DFT results

compound & space group & case & theory & remark & surface energy [J/m2] \\
\hline
Ti3MnFe2N & F-43m & (100) surface & r2SCAN & - & 2.78 \\
BaCoO3 & Pm-3m & (221) surface & r2SCAN & perhaps lowered by a distortion & 0.61 \\
Sr$_2$O(O$_3$) & Cmcm, No. 63 & (112) slab & r2SCAN & perhaps lowered by a distortion & 0.53 \\
Mg3MoN4 & P-1 & (1-40) surface & r2SCAN & - & 1.19 \\